Computed values

## Se$_2$Te, two-dimensional crystal
DFT-PBEsol results
E$_{vac}$ − E$_{VBM}$: 5.3 eV

## TaIr2RuSi2 (I4mm)
DFT (LDA) results
remark: doubtful: it includes the strain energy of another functional's geometry
enthalpy of formation: -0.7 eV per atom

## HgSe$_2$Te$_3$Zn$_4$ (R3m, #160)
AM05 results
computed band gap: 0.0 eV

## Mg$_4$SeTe$_3$ (R3m, #160)
DFT-HSE06 results
a-axis lattice constant: 4.473 Å
unit-cell edge length c: 43.92 Å
ρ$_{calc}$: 3.660 g/cm³
mean nearest-neighbour distance: 2.707 Å
closest atom–atom distance: 2.572 Å

## Al$_{16}$Ir$_7$Ti$_6$ (Fm$\bar{3}$m, #225), substitutional mercury impurity at the aluminum site (13-fold site), on 1 of 16 sublattice sites
DFT-PBEsol results
density of states within about 0.4 eV of the Fermi energy: 0.576 states/eV per atom

## Cl$_4$Fr$_2$Mn (I4/mmm, #139)
OFR2 results
largest local magnetic moment (spin contribution): 4.454 μ_B

## C$_2$NbTi$_5$ (Pm, #6)
PET-MAD-S 1.6 (machine-learned potential) results
bulk modulus K: 147 GPa

## AlGa$_4$In$_3$P$_8$ (Pm, #6), neutral phosphorus vacancy (site 2 of 8), supercell of 32 atoms
DFT (LDA) results
computed energy separation between the highest filled and lowest empty states: 0.000 eV

## ScInS3 (Cc), Sb substituting for S (next to 2 In and 1 Sc), 1 in 18
DFT (LDA) results
total magnetic moment per cell: 0.943 μ_B
largest local magnetic moment (spin contribution): 0.220 μ_B

## AsBi$_2$Se (R$\bar{3}$m, #166)
MACE-MPA-0 (machine-learned potential) results
remark: doubtful: it relaxed to a cell whose proportions differ from the given one's by over 8%
cell volume per atom: 28 Å^3/atom

## Cr$_3$Pt$_5$ (Cmmm, #65)
DFT (LDA) results
remark: doubtful: it includes the strain energy of another functional's geometry
enthalpy of formation: 0.0 eV per atom

## Ni$_4$P$_2$Sr, (001)-oriented film, thickness: approx. 9 Å, indexing: ordered cell
DFT-PBEsol results
density of states within about 0.2 eV of the Fermi energy: 0.890 states/eV per atom

## MoN$_3$Ta$_2$ (P$\bar{6}$m2, #187)
HISS results
density of states within about 0.2 eV of the Fermi energy: 0.289 states/eV per atom

## AlGa$_2$LaPt (Imm2, #44)
DFT-PBEsol results
remark: without LO-TO splitting
maximum zone-center phonon frequency (no LO-TO splitting): 327 cm^-1

## PtCu3Al4 (Im-3m)
MS-PBEl results
density of states within about 0.4 eV of the Fermi energy: 0.221 states/eV per atom

## Ru2Si, (010) film, about 8 Å thick
DFT-r2SCAN results
density of states within about 0.2 eV of the Fermi energy: 0.682 states/eV per atom